Calculated properties

## PtMg2LaSi (space group I4mm)
r2SCAN results
distance between the nearest platinum and silicon atoms: 2.42 Å
distance between the nearest magnesium and platinum atoms: 2.70 Å
distance between the nearest lanthanum and silicon atoms: 3.22 Å